When monoclinic Y5Te7 in C2/m, no. 12 is calculated with DFT-r2SCAN, the mean first-shell distance at the Te site is 3.123 Å.
We ran DFT-r2SCAN on monoclinic MgCa3Te4O16 in C2, no. 5 and found that its mean first-shell distance at the Te site is 1.924 Å.
We ran DFT-PBEsol on monoclinic SnLi2GeTe4 in Cm, no. 8 and found that its mean first-shell distance at the Te site is 2.742 Å.
When monoclinic YTeS in Cm, no. 8 is calculated with DFT-HSE06, the mean first-shell distance at the Te site is 2.976 Å.